First-principles data

When Ti substituting for Si neighboring C on the Si site (Ti$_{\mathrm{Si}}$–C$_{\mathrm{Si}}$) in 4H-silicon carbide (4H polytype, charge -1, spin 1/2, on the quasi-cubic site of Si and the quasi-cubic site of Si, about C1 symmetry, nucleus: C with 4 C at 1.60 to 1.68 Å, part of the defect, 3.1 Å from the atom with the most spin) is calculated with r2SCAN on HSE06 geometries (remark: in a test radical the isotropic part was over 25% off the all-electron value), the carbon-13 contact hyperfine coupling is 108 MHz and the b(¹³C) (where A∥ = a + 2b) is 1.99 MHz.